First-principles data

Crystal, Symmetry, Case, Functional, Result
GeHfO8Si2, I-4m2, "-3% (001) biaxial strain, out-of-plane dimension fixed", LAK, hole mass (harmonic mean over directions) 1.830 m_e
Pb3Sn2S5, C2/m, +3.38% shear strain between [100] and [010], HSE06 hybrid DFT, theoretical band gap 0.35 eV